First-principles data

| Compound | Space group | System | Method | Remark | Result |
|---|---|---|---|---|---|
| ZnO (hexagonal, P63mc) with 2.78% Br occupancy on the O site (1.2×10²¹ cm⁻³) | - | regularly spaced neutral dopants, constrained to the pristine r2SCAN cell, no SO coupling | LAK on r2SCAN geometries | not checked against measurements | Fermi level above the conduction band edge 1.171 eV |
| nonpolar orthorhombic Pbcn HfO₂ co-doped with 3.12% Ta on the cation sublattice and 1.56% N on the anion sublattice | - | unstressed, disorder represented by a single Hf₃₁TaO₆₃N quasirandom cell | r²SCAN | not checked against measurements | energy relative to the polar Pca21 phase 15.0 meV per formula unit |
| orthorhombic SrMg₂Pd | Cmcm, No. 63 | structure optimized with r2SCAN, axes chosen so that b > c > a | r²SCAN | - | ballistic conductance per area (across the (111) plane) 0.501 ×10¹⁵ S/m² |
| cubic indium monoantimonide | F-43m, No. 216 | 1/6[11-2](111) slip, glide-set plane, 2% in-plane biaxial tension | HSE06 on r2SCAN geometries | not checked against measurements; the cell has little or no gap | unstable stacking fault energy (relaxed only along the normal) 857 mJ/m²; fault energy after the whole slip (relaxed only along the normal) 37.4 mJ/m² |
| net deposition reaction MoF₅ (g) + 5⁄4 N₂H₄ (g) -> Mo (s) + 5⁄4 N₂ (g) + 5 HF (g) | - | - | ωB97M-V with measured sublimation enthalpies | this method missed its lab check | reaction enthalpy at 298 K -1.57 eV |
| interstitial O in amorphous In-Zn oxide (In:Zn = 1:3) | - | Fermi level at the conduction band minimum, against ½O2 | HSE | a learned potential made the glass; not checked against measurements, and a related check on crystals missed | standard deviation over sites of the formation energy (charge 0) 0.13 eV; standard deviation over sites of the formation energy (charge -2) 0.26 eV |
| interstitial Nb in amorphous Ru₅₀Ta₅₀ | - | initial guess: largest voids, structure relaxed, mean across sites | r²SCAN | not checked against measurements; a learned potential made the glass | solution energy (against bulk Nb) 0.74 eV |
| rutile TiO2 with 2 Ga for Ti and 1 O vacancy in 8 formula units | - | lowest arrangement found, (110) film at -2% biaxial strain, space group Cm, the ideal rutile cell's axes a ≤ b | GGA-PBEsol | not checked against measurements; for one orientation of the dopants; the cell is polar, so this may be a frozen ferroelectric's response; undoped rutile TiO2 comes out much too soft; includes local shifts around the defects | ionic polarization from formal charges 14.1 μC/cm² |
| reaction W(cyclo[CCHCHCHCH])(Cp)* → W(Cp)* + cyclo[CCHCHCHCH]* on W(110) | - | - | rev-vdW-DF2 | this method puts whole depositions too far uphill | reaction energy (each species adsorbed separately) 0.56 eV |
| amorphous indium gallium zinc oxide with an atomic ratio of In:Ga:Zn = 5:1:6 | - | In atom (bonded to 6 O; 3.92 Å from the defect) at interstitial H (charge +1; as a hydroxyl; nearest metals Zn at 2.4 Å, Zn at 2.5 Å, In at 2.5 Å, Zn at 2.5 Å and Ga at 2.6 Å) | HSE06 on r2SCAN geometries | such values missed their lab check, which had only other elements; a learned potential made the glass | quadrupole coupling C_Q of ¹¹⁵In 116 MHz |
| Si substituting for Al at the Σ9 (221)[1-10] symmetric tilt grain boundary in CsCl-type NiAl | - | 1.35 solute atoms per nm² | PBEsol + Landauer transport | the same calculation in r2SCAN missed its lab check on pure metals' clean boundaries; a lower structure may exist; may not be converged | specific resistance added to the clean boundary's -0.050 fΩ m²; specific resistance 1.01 fΩ m²; mean electron reflection probability 51.9 %; Landauer conductance per area 0.5120 ×10¹⁵ S/m² |
| interstitial Si in amorphous Ta₅₀Si₂₀N₃₀ | - | initial guess: largest voids, structure relaxed, mean across sites | RPBE on r2SCAN geometries | the same calculation in r2SCAN missed its lab check; a learned potential made the glass; the glass settled further at some sites; single hops understate the barrier to diffusion | barrier of the easiest single hop 1.24 eV; solution energy at the easiest hop's saddle (against bulk Si) 1.86 eV |
| reaction [Co(H₂O)₆]²⁺ + C₂H₃N₃ ⇌ [Co(C₂H₃N₃)(H₂O)₅]²⁺ + H₂O in aqueous solution | - | ligand, in any protonation state: 1,2,4-triazole | PBE0-D3(BJ)/SMD//B3LYP-D4 with 12 explicit outer waters | the same calculation in ωB97M-V/SMD missed its lab check; the method's mean absolute error on like measurements is 2.2 log units | log10 of the binding constant at 25 °C 2.4 |
| am-InGaZnO₄ | - | Zn atom (bonded to 5 O; 3.03 Å from the defect) at an O vacancy holding one H (charge -1; as H on metal; the missing O was bonded to 3 In and 1 Zn; nearest metals Zn at 1.6 Å, In at 1.9 Å, In at 2.4 Å, In at 2.4 Å and Ga at 3.5 Å) | HSE06 on r2SCAN geometries | such values missed their lab check; a learned potential made the glass; metals trap two of the electrons, and in HSE06 such forms are almost never as stable as charge +1 | quadrupole coupling C_Q of ⁶⁷Zn 15.7 MHz |
| gaseous AlMe2Et | - | name: ethyldimethylaluminium | ωB97X-D3(BJ) | - | zero-point energy 3.692 eV |
| the gas-phase reaction CH3CH2SH + cyclo[NHSiH2NHSiH2] → CH3CH2SSiH2NHSiH2NH2 | - | second reactant: a molecular model of a silazane ring of two Si; surface modeled: silicon nitride | CCSD(T)//ωB97X-D3(BJ) | not checked against measurements; a structure keeps a stray imaginary mode | reaction enthalpy at 298 K -89.8 kJ/mol |
| atomic H adsorbed on Ni/Si-terminated NiSi(111) precovered with 1.3 (Cp) per nm² | - | 1.54 nm² cell | optB88-vdW//rev-vdW-DF2 | the same calculation in rev-vdW-DF2 missed its lab check on clean surfaces | formation energy (against H2(g)) -0.65 eV |
| orthorhombic yttrium monosilicide | Cmcm, No. 63 | interstitial Cl | r²SCAN | not checked against measurements | formation energy relative to that of Cl's most stable site (extreme Y-rich limit, where a native defect costs no energy) 2.90 eV; formation energy relative to that of Cl's most stable site (extreme Si-rich limit, where a native defect costs no energy) 0.58 eV; formation energy relative to that of Cl's most stable site (chemical potentials midway between their two extremes) 1.15 eV |
| gaseous Mo(MeCp)(CO) | - | name: carbonyl(methylcyclopentadienyl)molybdenum | binary-encounter-Bethe (BEB) theory on Hartree-Fock orbitals with an ωB97M-V threshold | not checked against measurements; Hartree-Fock's electronic state may differ from DFT's; a ground state's spin is unsure | electron-impact ionization rate coefficient (Maxwellian electrons, kT = 2 eV) 1.7e-15 m³/s; electron-impact ionization rate coefficient (Maxwellian electrons, kT = 3 eV) 8.6e-15 m³/s; electron-impact ionization rate coefficient (Maxwellian electrons, kT = 5 eV) 4e-14 m³/s; electron-impact ionization rate coefficient (Maxwellian electrons, kT = 10 eV) 1.7e-13 m³/s |
| O-site vacancy in amorphous quaternary In–Ga–Zn–O, In:Ga:Zn = 2:1:1 | - | N = 171 atoms, sample 4 | r2SCAN + transition-state theory | a learned potential made the glass; not checked against measurements; corrected for the glass's own relaxation | log10 of the defect's diffusivity in cm²/s (charge +2, at 100 °C) -17.0; log10 of the defect's diffusivity in cm²/s (charge +2, at 200 °C) -13.8; log10 of the defect's diffusivity in cm²/s (charge +2, at 300 °C) -11.8; log10 of the defect's diffusivity in cm²/s (charge +2, at 400 °C) -10.3 |
| ferroelectric LiNbO3 | R3c | As on O's site | HSE | the host's gap is unsure; not checked against measurements | transition level above valence band (+3/+1) 3.56 eV; transition level below conduction band (+3/+1) 1.67 eV; transition level above valence band (+1/-1) 4.00 eV; transition level below conduction band (+1/-1) 1.23 eV |
| hydrogenated amorphous silicon carbonitride (SiCN:H) with 21% H (modelled as Si46N32C26H28) | - | one Kr atom, at one cell's bottleneck, in a ring of 11 Si, 5 C and 6 N atoms, centred 1.73 Å from the nearest atom of the undisturbed glass, closest contact Kr to H 2.34 Å | PBE0-D3(BJ) on r2SCAN+rVV10 geometries | not checked against measurements; the glass is a bond-switching model | barrier to permeation (highest point of the easiest path through the glass, relative to the free gas) 1.01 eV |
| HI on the silicon-terminated PtSi(011) surface, Miller index referred to axes b < a < c | - | - | rev-vdW-DF2 | some starts fell apart, so it may be short-lived | I-H bond length within the adsorbate 1.64 Å |
| orthorhombic ZrAl | Cmcm, No. 63 | Zr–vacancy pair on the Al sublattice | RPBE | the same calculation in r2SCAN missed its lab check on diffusion in compounds | effective formation energy (stoichiometric crystal at 300 °C) 2.86 eV |
| bare (0001) face of ruthenium | - | reaction Ru(EtCp)2 → C14H17Ru* + H* (by C-H scission; Ru(EtCp)2 = bis(ethylcyclopentadienyl)ruthenium) at a full inhibitor layer of benzenethiol (bound by PhSH → C6H5* + S* + ½ H2; 1.9 per nm²), less one molecule per cell,, cell footprint 1.57 nm² | rev-vdW-DF2//r2SCAN+rVV10 | not checked against measurements; no path to this product was searched; the inhibitors move aside, over an unknown barrier | reaction energy (from the separated reactants to the adsorbed products) -1.53 eV |
| alpha-quartz silicon(IV) oxide | P3₂21, No. 154 | Al on the Si site paired with interstitial H, charge -1, spin 1/2, about C1 symmetry, nucleus: O with 1 Si at 1.57 Å and 1 Al at 1.73 Å, 2.42 Å from the atom with the most spin | HSE | this charge is never the stable one | isotropic ¹⁷O hyperfine coupling a -11.0 MHz; axial ¹⁷O hyperfine coupling b (A∥ = a + 2b) -5.57 MHz; quadrupole coupling eQVzz/h of ¹⁷O -3.70 MHz; field-gradient asymmetry η 0.23; net spin on the atom (in its Voronoi cell) 0.029 electrons; net s spin on the atom (in its PAW sphere) 0.001 electrons |
| gas-phase dissociative ionization e⁻ + Nb(NMe2) → Nb⁺ + NMe2 + 2 e⁻ | - | - | CCSD(T)//ωB97X-D3(BJ) | not checked against measurements; an atom's spin-orbit lowering may be too small | thermochemical threshold energy at 0 K 10.33 eV |
| Co(CO)₂(a) → Co(CO)(a) + CO(a), CoAl(110), Al/Co termination | - | - | optB88-vdW//rev-vdW-DF2 | this method puts whole depositions too far uphill | reaction energy (each species adsorbed separately) 0.09 eV |
| amorphous In-Ga oxide (In:Ga = 3:1) | - | O atom (bonded to 4 In; 3.02 Å from the defect) at an O vacancy holding two H (charge +2; as one H on metal and a hydroxyl; the missing O was bonded to 3 In; nearest metals In at 1.8 Å, In at 2.2 Å, In at 2.3 Å, In at 3.7 Å and In at 3.7 Å) | HSE06 on r2SCAN geometries | such values missed their lab check; a learned potential made the glass | quadrupole coupling C_Q of ¹⁷O -2.10 MHz |
| interstitial Ag in amorphous Ta₄₀W₃₅Si₂₅ | - | initial guess: largest voids, structure relaxed, mean across sites | PBEsol on r2SCAN geometries | not checked against measurements; a learned potential made the glass; the glass settled further at some sites | solution energy (against bulk Ag) 1.68 eV |
| amorphous indium gallium zinc oxide with an atomic ratio of In:Ga:Zn = 1:1:4 | - | O atom (bonded to 4 Zn at 1.93 to 2.04 Å), defect-free, melt-quenched sample 2 | r²SCAN | such values missed their lab check; a learned potential made the glass | quadrupole coupling C_Q of ¹⁷O 1.73 MHz; field-gradient asymmetry η 0.67 |
| HfZrO4 | Pc | W on Hf's site, an ordered alloy, in its lowest form at each charge | HSE | the supercell may bias an open shell's anisotropy; not checked against measurements | lowest principal value of the elastic dipole (positive if it expands the crystal) (charge +1, Fermi level at the valence band top) -8.8 eV; middle principal value of the elastic dipole (positive if it expands the crystal) (charge +1, Fermi level at the valence band top) -6.7 eV; highest principal value of the elastic dipole (positive if it expands the crystal) (charge +1, Fermi level at the valence band top) -3.3 eV |